Calculated properties

We ran RPBE//rev-vdW-DF2 on COOH adsorbed on Rh(111) already carrying 6.0 CO adsorbates per square nanometre (lateral cell area: 1.01 nm²) (remark: the same calculation in rev-vdW-DF2 missed its lab check on clean surfaces) and found that its ΔE_form with H2O, CH4 and H2 gases as the energy reference is 2.11 eV and its weakening of adsorption relative to the clean surface (positive if weaker) is 0.10 eV.